Computed values

compound, case, method, remark, energy (enthalpy) relative to AcBbA BcCaB stacking [meV per unit cell], interlayer distance between facing atomic planes [Å]
bilayer of α-In2Se3-type In2S3 (fourfold side down) on α-In2Se3-type In2S3 (fourfold side up) in AcBbA AbBcA stacking, "under a vertical pressure of 4 GPa, sites lettered from the bottom, anions in capitals", rev-vdW-DF2, "not checked against measurements; a layer's own planes slip at some shifts, so it may keep its form only by symmetry", 329.03, 3.246